Computed values

Compound, Symmetry, Functional, Result
Hf3ZrBN3, R3m, r²SCAN, net magnetization 0.00 μB per atom
KGe3As3, Pnma, r2SCAN+rVV10, atomic volume 25.3 Å3/atom